Calculated properties

Q: What does MACE-MPA-0 (machine-learned potential) give for LaYAl2O6 (R32) (-3% uniaxial strain along [0001], other dimensions held)?
A: The E_strained − E_unstrained is 11.93 meV/atom and the stress along the uniaxial loading direction (positive for tension) is -12.16 GPa.

Task: estimate the CHGNet 0.3.0 (machine-learned potential) result for GaAlN2 (Pmc21) (-1% uniaxial strain along [010]).
Answer: E_strained − E_unstrained 0.642 meV/atom and stress along the uniaxial loading direction (positive for tension) -1.761 GPa

Q: What does PBEsol give for ReO3-type aluminium trifluoride ((001) in-plane biaxial strain of -3%, no out-of-plane cell relaxation)?
A: The E_strained − E_unstrained is 27.72 meV/atom and the mean in-plane normal stress in the tension-positive convention is -12.58 GPa.

Q: What does SevenNet-0 (machine-learned potential) give for tetragonal tungstia (#129) ((001) in-plane biaxial strain of -1%)?
A: The E_strained − E_unstrained is 4.229 meV/atom and the mean in-plane normal stress in the tension-positive convention is -4.663 GPa.

Task: estimate the Vashishta (force field) result for 19H-carborundum (#156) ((10-10) in-plane biaxial strain of -1%).
Answer: E_strained − E_unstrained 2.822 meV/atom and mean in-plane normal stress in the tension-positive convention -4.399 GPa

Q: What does PET-OMat-S (machine-learned potential) give for In2Hf2O7 (#12) (+2.25% [010]/[100] shear strain)?
A: The E_strained − E_unstrained is 0.830 meV/atom and the stress in shear is 0.774 GPa.

Q: What does rigid-ion Morse (force field) give for orthorhombic CaTiO3 (Pnma) (+1% uniaxial strain along [001], other dimensions held)?
A: The E_strained − E_unstrained is 1.084 meV/atom and the stress along the uniaxial loading direction (positive for tension) is 3.088 GPa.

Task: estimate the GFN1-xTB (tight binding) result for Ga5BAs6 (P3m1) (-1.5% biaxial strain in the (10-10) plane).
Answer: E_strained − E_unstrained 3.705 meV/atom and mean in-plane normal stress in the tension-positive convention -1.844 GPa

Task: estimate the PBEsol result for SnSi2 (#119) ((110) in-plane biaxial strain of +0.8%).
Answer: E_strained − E_unstrained 1.142 meV/atom and mean in-plane normal stress in the tension-positive convention 0.934 GPa

Q: What does r2SCAN give for Li2TaNbO6 (C2) (-2.25% biaxial strain in the (001) plane)?
A: The E_strained − E_unstrained is 11.17 meV/atom and the mean in-plane normal stress in the tension-positive convention is -6.960 GPa.

Q: What does PBEsol give for Cd3F2Br2Cl2 (#69) (uniaxially strained by +2% along [010])?
A: The E_strained − E_unstrained is 1.320 meV/atom and the stress along the uniaxial loading direction (positive for tension) is 0.733 GPa.

Task: estimate the optB88-vdW result for double perovskite cesium sodium indium chloride ((001) in-plane biaxial strain of +0.8%).
Answer: E_strained − E_unstrained 0.628 meV/atom and mean in-plane normal stress in the tension-positive convention 0.411 GPa

Q: What does PET-OMAD-S (machine-learned potential) give for InGaZnO4 (indium gallium zinc oxide) (#160) ((0001) in-plane biaxial strain of -1.5%)?
A: The E_strained − E_unstrained is 4.632 meV/atom and the mean in-plane normal stress in the tension-positive convention is -4.306 GPa.

Task: estimate the r2SCAN result for ordered W0.375Mo0.625N (#164) ((0001) in-plane biaxial strain of -2%) (remark: doubtful).
Answer: E_strained − E_unstrained 21.02 meV/atom

Q: What does PBEsol give for cubic potassium chlorostannate (#225) (+2% strain along [111], no Poisson relaxation)?
A: The E_strained − E_unstrained is 0.579 meV/atom and the stress along the uniaxial loading direction (positive for tension) is 0.476 GPa.

Q: What does PBEsol give for MgCdCu2O4 (Pm) (+2.4% shear strain between [010] and [100]) (remark: doubtful: the cell may not be fully relaxed)?
A: The E_strained − E_unstrained is 0.434 meV/atom.